Q: What does B3LYP-D4/C-PCM give for the fifth intermediate in the aqueous cleavage of the Si-N bond of Si(NH2)2-NH in the ring Si(NH2)2NH(SiH2NH) (a cluster model of silicon nitride) by water (helped by H3PO4) (3 further explicit waters, etchant at 1 mol/L, associative path; at this point: adduct)?
A: The Si–N_LG distance (LG: leaving group) is 2.051 angstrom, the Si–O distance to the incoming group is 1.627 angstrom and the angle between the newly bound group and the leaving group at the reaction center is 94 deg.